Relaxed structures from a DFT study of interstitial C in a stack of amorphous Al2O3 between TiN(001) electrodes with 5.2 more O per nm²

They can include metastable forms and reference structures, such as a clean host or a free molecule. Learned potentials proposed many of the starting structures, and made any amorphous part.

A periodic cell (Al68CN65O114Ti65), relaxed in r2SCAN:
313
Lattice="10.79 0 0 0 10.79 0 0.1492 -0.0123 27.499" pbc="T T T"
Ti 8.831 4.145 0
N 0.972 0.532 0.131
N 5.148 1.311 0.143
N 9.311 2.167 0.122
N 2.665 2.97 0.141
N 6.797 3.812 0.126
N 0.165 4.6 0.093
Ti 2.308 5.017 0.07
N 4.321 5.457 0.079
N 8.487 6.346 0.1
Ti 10.611 6.843 0.067
Ti 8.063 8.479 0.053
N 7.628 10.456 0.13
N 1.831 7.148 0.233
N 5.934 7.947 0.177
N 10.121 8.834 0.173
N 3.493 9.606 0.198
N 8.874 4.221 2.121
N 6.387 5.884 2.144
N 9.711 0.09 2.196
Ti 0.989 0.525 2.225
N 3.072 0.906 2.205
Ti 5.137 1.335 2.198
N 7.217 1.738 2.189
Ti 9.311 2.123 2.204
N 0.586 2.566 2.178
Ti 2.676 2.963 2.221
N 4.728 3.392 2.223
Ti 6.781 3.786 2.201
Ti 0.168 4.595 2.182
N 2.246 5.047 2.183
Ti 4.335 5.457 2.222
Ti 8.435 6.311 2.171
N 10.543 6.722 2.179
Ti 1.876 7.151 2.229
N 3.901 7.543 2.228
Ti 5.944 7.97 2.201
N 8.043 8.394 2.158
Ti 10.124 8.852 2.247
N 1.415 9.226 2.223
Ti 3.497 9.631 2.233
N 5.557 10.047 2.195
Ti 7.621 10.478 2.221
Ti 9.709 0.08 4.329
N 0.995 0.488 4.331
N 5.147 1.323 4.315
Ti 7.218 1.739 4.333
N 9.296 2.146 4.308
Ti 0.582 2.563 4.346
N 2.656 2.979 4.327
N 6.8 3.808 4.308
Ti 8.874 4.227 4.294
N 0.169 4.638 4.316
Ti 2.244 5.06 4.307
N 4.315 5.468 4.344
Ti 6.379 5.873 4.292
N 8.463 6.298 4.29
Ti 10.547 6.716 4.302
N 1.826 7.131 4.331
N 5.977 7.965 4.315
Ti 8.065 8.379 4.273
N 10.13 8.795 4.349
Ti 1.404 9.199 4.34
N 3.485 9.62 4.338
Ti 5.567 10.047 4.336
N 7.642 10.456 4.322
Ti 3.077 0.902 4.352
Ti 4.736 3.39 4.357
Ti 3.905 7.549 4.374
N 10.457 6.695 6.327
Ti 0.996 0.46 6.449
Ti 5.139 1.315 6.41
Ti 9.326 2.106 6.412
Ti 2.63 2.985 6.431
Ti 6.817 3.813 6.413
Ti 0.129 4.651 6.427
N 6.403 5.883 6.444
Ti 8.477 6.333 6.407
N 3.987 7.567 6.449
Ti 6.041 7.971 6.401
N 8.061 8.383 6.444
Ti 3.512 9.619 6.427
Ti 7.654 10.438 6.406
N 9.716 0.058 6.458
N 3.07 0.902 6.488
N 7.226 1.726 6.461
N 0.578 2.563 6.483
N 4.727 3.395 6.484
N 8.876 4.212 6.454
N 2.234 5.058 6.495
Ti 4.335 5.489 6.479
Ti 1.799 7.118 6.454
Ti 10.083 8.778 6.48
N 1.409 9.181 6.502
N 5.582 10.047 6.464
N 1.026 0.467 8.501
N 5.135 1.334 8.491
N 9.307 2.128 8.475
N 2.635 2.976 8.518
N 6.809 3.792 8.49
N 4.397 5.468 8.518
N 8.379 6.294 8.481
C 1.121 6.943 8.469
N 2.339 7.231 8.479
N 6.089 7.992 8.497
N 3.55 9.662 8.503
Ti 8.9 4.121 8.626
N 0.061 4.559 8.571
N 9.983 8.796 8.592
N 7.65 10.473 8.556
Ti 3.076 0.857 8.697
Ti 7.226 1.692 8.684
Ti 0.599 2.557 8.712
Ti 4.698 3.337 8.656
Ti 6.464 5.872 8.696
Ti 4.152 7.692 8.729
Ti 2.172 5.024 8.751
Ti 1.384 9.187 8.812
Ti 5.576 10.122 8.75
Ti 9.752 0.084 8.912
Ti 7.968 8.529 8.947
Ti 10.135 6.704 9.227
O 7.168 1.929 10.483
O 4.857 3.603 10.514
O 8.652 4.103 10.538
O 2.517 5.218 10.513
O 6.321 5.576 10.512
O 1.581 8.914 10.505
O 9.992 0.181 10.589
O 3.106 0.923 10.611
O 0.581 2.612 10.613
O 4.027 7.33 10.584
O 5.503 9.992 10.556
Al 4.436 5.524 10.779
Al 6.78 3.771 10.859
O 9.95 6.843 10.942
O 7.825 8.563 10.854
Al 10.007 3.451 11.507
Al 2.682 8.084 11.579
Al 1.991 1.911 11.665
Al 4.355 0.168 11.756
Al 9.146 8.029 11.955
Al 6.789 9.671 11.979
O 2.679 3.409 12.244
Al 7.318 1.488 12.265
Al 1.906 5.014 12.296
Al 10.075 0.109 12.426
O 3.581 9.4 12.366
O 8.238 10.68 12.402
O 9.091 2.253 12.457
O 6.386 3.112 12.528
O 0.162 4.557 12.472
O 4.492 5.252 12.524
O 5.95 0.358 12.565
O 1.988 6.803 12.556
O 10.397 9.122 12.575
O 1.022 0.902 12.716
Al 4.492 3.343 12.711
O 3.972 1.508 12.942
O 6.025 8.597 13.264
O 8.58 7.815 13.617
Al 4.369 8.784 13.827
Al 9.285 2.479 14.217
Al 10.413 8.367 14.204
O 10.018 0.573 14.277
O 8.939 4.271 14.319
O 1.914 4.968 14.314
Al 4.818 5.656 14.294
Al 10.77 4.666 14.359
O 3.823 7.196 14.401
O 1.462 8.644 14.428
Al 0.961 1.283 14.511
O 4.412 3.882 14.511
O 6.534 6.143 14.54
O 10.697 6.568 14.456
Al 1.944 6.871 14.45
O 0.164 2.861 14.62
Al 7.08 7.995 14.58
Al 4.021 1.077 14.678
O 2.567 2.027 14.919
O 3.824 10.09 14.931
O 7.984 1.623 15.039
Al 2.8 3.717 15.263
Al 7.811 5.168 15.287
O 7.387 9.741 15.355
Al 8.841 10.721 15.439
O 9.869 9.111 15.723
Al 2.255 9.56 15.666
O 1.325 0.206 15.916
O 5.19 1.503 15.934
Al 6.734 2.297 15.994
O 1.519 6.847 16.223
O 6.07 7.991 16.228
O 6.953 3.998 16.281
O 8.674 6.353 16.332
Al 10.531 6.468 16.294
O 10.692 4.731 16.369
O 4.35 5.555 16.515
O 2.343 3.716 17.016
Al 6.898 9.382 17.016
Al 5.441 6.688 17.183
O 2.785 8.831 17.208
O 8.883 0.125 17.285
Al 0.607 3.652 17.518
Al 9.796 9.262 17.508
O 10.8 1.982 17.576
Al 1.314 0.714 17.663
O 6.942 1.919 17.748
O 3.271 0.886 17.829
Al 5.074 1.452 17.832
Al 1.716 7.443 17.831
Al 3.597 4.702 17.891
O 10.52 7.483 17.866
Al 8.262 6.75 18.016
O 8.141 8.525 17.979
O 0.559 9.905 18.047
O 5.655 10.209 18.036
O 4.851 3.351 18.178
Al 6.853 3.856 18.154
O 6.721 5.876 18.152
Al 4.124 9.25 18.225
Al 9.003 1.694 18.286
O 8.711 3.547 18.38
O 2.345 5.902 18.505
O 4.697 7.593 18.516
O 0.368 3.979 19.328
O 9.175 6.171 19.478
O 1.46 0.738 19.57
Al 3.192 1.032 19.628
O 1.437 7.872 19.641
Al 9.444 4.417 19.703
O 5.016 1.282 19.758
O 4.313 5.278 19.798
Al 0.941 9.803 19.799
O 3.711 9.911 19.823
O 6.612 3.794 19.909
Al 10.443 7.434 19.893
O 9.199 1.248 20.049
Al 4.843 3.369 20.145
Al 5.269 6.891 20.109
O 9.989 9.218 20.083
O 3.054 2.784 20.187
Al 2.753 6.293 20.184
Al 5.642 10.314 20.235
O 6.2 8.522 20.378
Al 1.519 3.487 20.626
Al 8.826 10.344 21.011
O 3.748 7.47 21.103
O 7.096 0.164 21.175
O 1.855 5.149 21.211
O 8.91 3.909 21.331
O 6.538 6.203 21.279
O 1.659 9.787 21.436
Al 6.896 4.391 21.537
Al 9.637 2.126 21.649
O 10.638 6.864 21.637
Al 3.384 9.176 21.618
Al 6.965 7.858 21.812
O 0.556 2.675 21.855
O 5.334 3.464 21.927
O 4.891 10.103 21.93
O 8.482 8.703 22.037
O 9.886 0.33 22.258
Al 0.926 5.77 22.535
Al 6.03 0.407 22.677
Al 0.656 10.453 22.743
Al 9.743 7.8 22.866
O 7.28 4.631 23.283
O 4.717 1.377 23.435
O 9.03 2.451 23.394
O 1.631 0.922 23.525
Al 4.498 3.325 23.536
O 2.756 3.523 23.46
O 6.409 7.742 23.51
O 0.224 8.873 23.498
O 3.039 9.433 23.478
Al 1.243 2.712 23.613
Al 9.009 4.324 23.621
O 0.138 4.571 23.606
O 1.999 6.721 23.57
O 9.011 6.445 23.715
O 4.682 5.286 23.797
O 7.331 10.635 23.793
Al 3.302 0.376 23.981
Al 6.279 5.955 23.964
Al 1.826 8.37 24.215
Al 8.532 1.074 24.425
Al 3.235 5.852 24.554
Al 6.954 9.053 24.625
O 9.721 0.248 25.447
O 0.689 2.866 25.43
O 4.874 3.307 25.398
O 9.197 4.519 25.512
Al 0.334 4.752 25.492
Al 8.746 6.469 25.503
O 3.773 7.288 25.504
O 7.453 1.81 25.602
O 6.906 6.014 25.611
O 8.232 8.29 25.604
O 5.672 9.716 25.605
O 3.254 0.754 25.666
O 2.136 5.082 25.692
O 10.631 6.549 25.739
O 1.578 9.088 25.748
Ti 4.891 3.353 27.103
Ti 9.859 0.093 27.2
Ti 3.996 7.533 27.244
Ti 7.335 1.711 27.324
Ti 0.753 2.502 27.258
Ti 5.651 9.992 27.34
Ti 3.238 0.898 27.373
Ti 6.477 5.888 27.459
Ti 1.563 9.251 27.459

A periodic cell (Al68CN65O114Ti65), relaxed in r2SCAN:
313
Lattice="10.79 0 0 0 10.79 0 0.1492 -0.0123 27.499" pbc="T T T"
Ti 8.837 4.13 0.02
N 0.977 0.512 0.13
N 5.158 1.288 0.143
N 9.319 2.144 0.122
N 2.676 2.949 0.137
N 6.806 3.792 0.131
N 0.175 4.581 0.096
Ti 2.318 4.997 0.074
N 4.333 5.433 0.081
N 8.495 6.325 0.113
Ti 10.63 6.829 0.075
Ti 8.069 8.452 0.07
N 7.635 10.432 0.136
N 1.839 7.128 0.235
N 5.95 7.927 0.188
N 10.129 8.808 0.184
N 3.502 9.586 0.198
N 8.885 4.199 2.132
N 9.717 0.065 2.193
Ti 0.988 0.498 2.222
N 3.083 0.88 2.201
Ti 5.158 1.311 2.202
N 7.226 1.712 2.191
Ti 9.308 2.098 2.206
N 0.595 2.542 2.174
Ti 2.699 2.934 2.214
N 4.741 3.363 2.22
Ti 6.782 3.762 2.204
Ti 0.189 4.57 2.183
N 2.257 5.021 2.18
Ti 4.339 5.424 2.227
N 6.4 5.861 2.158
Ti 8.46 6.288 2.186
N 10.552 6.697 2.199
N 3.912 7.517 2.216
Ti 5.939 7.94 2.216
N 8.052 8.365 2.178
N 1.423 9.201 2.218
Ti 3.498 9.608 2.232
N 5.568 10.017 2.204
Ti 7.639 10.45 2.226
Ti 1.879 7.127 2.251
Ti 10.14 8.828 2.263
Ti 9.718 0.054 4.326
N 1.004 0.462 4.318
Ti 3.09 0.869 4.343
N 5.16 1.288 4.316
Ti 7.23 1.704 4.335
N 9.306 2.118 4.308
Ti 0.594 2.538 4.349
N 2.67 2.948 4.313
N 6.814 3.78 4.318
Ti 8.889 4.197 4.306
N 0.179 4.606 4.295
Ti 2.256 5.024 4.297
N 4.332 5.437 4.337
Ti 6.406 5.85 4.316
N 8.474 6.272 4.307
Ti 10.55 6.673 4.348
N 1.84 7.101 4.333
N 5.987 7.932 4.325
Ti 8.056 8.35 4.3
N 10.136 8.767 4.347
Ti 1.42 9.177 4.326
N 3.496 9.589 4.327
Ti 5.571 10.01 4.343
N 7.648 10.424 4.33
Ti 4.748 3.357 4.358
Ti 3.915 7.52 4.362
Ti 0.995 0.425 6.426
Ti 5.168 1.268 6.415
Ti 9.313 2.075 6.415
Ti 2.674 2.939 6.41
Ti 6.814 3.779 6.438
Ti 0.18 4.597 6.401
Ti 8.483 6.307 6.422
Ti 1.819 7.104 6.432
Ti 6.012 7.938 6.421
Ti 10.124 8.775 6.45
Ti 3.483 9.584 6.413
Ti 7.673 10.395 6.428
N 9.724 0.033 6.463
N 3.081 0.862 6.477
N 7.237 1.69 6.471
N 0.597 2.523 6.464
N 4.743 3.354 6.488
N 8.895 4.19 6.456
N 2.253 5.017 6.465
Ti 4.332 5.44 6.452
N 6.413 5.859 6.471
N 10.547 6.68 6.486
N 3.92 7.514 6.481
N 8.068 8.347 6.487
N 1.413 9.164 6.466
N 5.578 9.997 6.474
N 1.033 0.439 8.475
N 5.145 1.274 8.483
N 9.319 2.106 8.47
N 2.672 2.927 8.493
N 6.819 3.764 8.494
N 0.183 4.579 8.503
N 4.35 5.448 8.508
N 8.481 6.295 8.536
N 1.829 7.08 8.467
N 6.023 7.93 8.505
N 3.489 9.576 8.493
N 7.662 10.411 8.542
Ti 0.625 2.532 8.595
Ti 4.689 3.274 8.626
Ti 8.902 4.169 8.572
Ti 10.551 6.618 8.602
Ti 3.914 7.563 8.612
N 10.109 8.731 8.572
Ti 3.069 0.819 8.655
Ti 7.251 1.637 8.66
Ti 2.219 5.032 8.698
Ti 6.491 5.917 8.653
Ti 5.56 9.995 8.716
Ti 1.401 9.132 8.801
Ti 9.781 0.06 8.887
Ti 8.043 8.398 8.863
O 7.174 1.905 10.466
O 4.842 3.566 10.528
O 8.627 4.086 10.494
O 2.587 5.168 10.464
O 6.294 5.567 10.491
O 3.949 7.319 10.51
O 1.526 8.943 10.517
O 5.47 9.962 10.54
O 9.991 0.153 10.578
O 3.102 0.906 10.589
O 0.589 2.521 10.557
Al 4.442 5.526 10.672
Al 6.763 3.756 10.777
O 7.819 8.545 10.823
C 10.502 5.998 10.978
Al 9.994 3.342 11.299
Al 2.672 8.109 11.517
Al 1.962 1.875 11.6
O 9.687 6.637 11.645
Al 4.343 0.171 11.715
O 0.174 4.88 11.724
Al 6.737 9.682 11.899
Al 9.018 8.218 12.06
Al 7.3 1.491 12.226
Al 2.14 5.074 12.229
O 2.595 3.369 12.252
O 3.556 9.413 12.341
Al 10.083 0.133 12.405
O 9.123 2.26 12.406
O 8.232 10.656 12.385
O 5.942 0.369 12.523
O 6.391 3.133 12.498
O 4.308 5.274 12.459
O 1.961 6.846 12.529
Al 4.473 3.32 12.616
O 10.399 9.149 12.601
O 1.024 0.886 12.704
O 3.98 1.516 12.921
O 5.999 8.629 13.248
O 8.553 7.945 13.73
Al 4.335 8.805 13.794
Al 9.284 2.517 14.156
O 1.836 4.973 14.241
Al 4.809 5.685 14.223
Al 10.387 8.404 14.237
O 10.01 0.632 14.277
O 8.982 4.333 14.301
O 4.396 3.926 14.445
Al 1.916 6.904 14.428
O 3.8 7.207 14.373
O 1.435 8.662 14.448
Al 0.969 1.312 14.476
O 0.185 2.932 14.462
O 6.516 6.178 14.494
O 10.667 6.579 14.484
Al 10.768 4.704 14.596
Al 7.027 8.081 14.602
Al 4.019 1.097 14.653
O 2.566 2.056 14.901
O 3.809 10.111 14.91
O 7.989 1.686 15.013
Al 2.807 3.746 15.223
Al 7.798 5.219 15.256
O 7.352 9.822 15.385
Al 8.836 10.769 15.45
Al 2.246 9.595 15.663
O 9.864 9.162 15.753
O 1.32 0.247 15.898
O 5.18 1.54 15.912
Al 6.726 2.335 15.971
O 1.517 6.845 16.217
O 6.07 8.016 16.23
O 6.958 4.037 16.254
O 8.669 6.368 16.346
Al 10.514 6.535 16.337
O 10.694 4.767 16.427
O 4.336 5.574 16.507
O 2.342 3.751 16.979
Al 6.888 9.415 17.033
Al 5.422 6.709 17.175
O 2.787 8.847 17.191
O 8.89 0.172 17.297
Al 9.793 9.31 17.542
O 10.813 2.025 17.554
Al 0.639 3.682 17.571
Al 1.32 0.747 17.652
O 6.935 1.954 17.723
O 3.267 0.911 17.818
Al 5.07 1.48 17.82
Al 1.73 7.459 17.826
Al 3.598 4.721 17.888
O 10.527 7.524 17.872
Al 8.239 6.775 18.027
O 8.134 8.553 17.981
O 0.578 9.937 18.035
O 5.642 10.236 18.034
Al 6.849 3.881 18.142
O 6.703 5.898 18.144
O 4.847 3.371 18.164
Al 4.113 9.276 18.225
Al 9.005 1.731 18.291
O 8.713 3.576 18.372
O 2.327 5.905 18.503
O 4.684 7.616 18.507
O 0.37 3.995 19.352
O 9.179 6.192 19.466
O 1.457 0.771 19.563
Al 3.191 1.054 19.624
O 1.443 7.89 19.633
O 5.015 1.304 19.747
Al 9.438 4.436 19.71
O 4.306 5.297 19.781
Al 0.947 9.833 19.791
O 3.7 9.937 19.819
O 6.609 3.814 19.897
Al 10.449 7.455 19.901
O 9.195 1.27 20.042
O 9.985 9.243 20.044
Al 4.845 3.384 20.143
Al 5.263 6.909 20.104
O 3.053 2.808 20.173
Al 2.746 6.305 20.186
Al 5.638 10.332 20.239
O 6.198 8.535 20.369
Al 1.526 3.498 20.659
Al 8.823 10.352 21.007
O 3.744 7.486 21.094
O 7.095 0.173 21.173
O 1.857 5.166 21.22
O 8.9 3.915 21.324
O 6.538 6.214 21.258
O 1.653 9.803 21.429
Al 6.898 4.402 21.534
O 10.643 6.876 21.636
Al 3.377 9.188 21.622
Al 9.63 2.134 21.654
Al 6.965 7.863 21.808
O 0.549 2.676 21.862
O 5.334 3.478 21.92
O 4.891 10.108 21.923
O 8.492 8.7 22.011
O 9.887 0.333 22.242
Al 0.926 5.78 22.551
Al 6.034 0.399 22.691
Al 0.652 10.458 22.747
Al 9.741 7.803 22.873
O 7.281 4.644 23.277
O 4.722 1.376 23.43
O 9.019 2.45 23.393
O 2.758 3.499 23.426
O 1.628 0.92 23.527
Al 4.497 3.328 23.535
O 6.421 7.74 23.507
O 0.224 8.877 23.494
O 3.035 9.439 23.471
Al 1.241 2.71 23.624
Al 9.007 4.324 23.643
O 0.139 4.57 23.608
O 2.004 6.73 23.577
O 9.023 6.446 23.721
O 4.677 5.291 23.798
O 7.341 10.621 23.792
Al 3.302 0.382 23.985
Al 6.276 5.954 23.98
Al 1.825 8.378 24.221
Al 8.532 1.07 24.438
Al 3.243 5.872 24.574
Al 6.965 9.043 24.64
O 9.723 0.235 25.444
O 0.691 2.858 25.429
O 4.877 3.3 25.39
O 9.201 4.513 25.514
Al 0.341 4.739 25.504
Al 8.754 6.457 25.516
O 3.789 7.294 25.517
O 7.449 1.8 25.607
O 6.914 6.005 25.617
O 8.243 8.277 25.612
O 5.68 9.705 25.61
O 3.261 0.745 25.668
O 2.145 5.069 25.686
O 10.638 6.537 25.75
O 1.576 9.085 25.751
Ti 4.9 3.334 27.099
Ti 9.867 0.072 27.202
Ti 7.344 1.689 27.334
Ti 0.757 2.478 27.265
Ti 4.004 7.515 27.268
Ti 5.664 9.97 27.349
Ti 3.25 0.876 27.379
Ti 6.484 5.868 27.471
Ti 1.572 9.229 27.468
